We ran DFT-r2SCAN on the (11-21) surface of CaAg3Ga2 (P6/mmm) and found that its specific surface energy is 0.8 J/m2.

We ran HSE06 with spin-orbit coupling on BaAg2SnS4 (#23) and found that its minimum direct gap minus fundamental gap from HSE06 with spin-orbit coupling is 0.55 eV and its HSE06 band gap reduction due to spin-orbit coupling is 0.00 eV.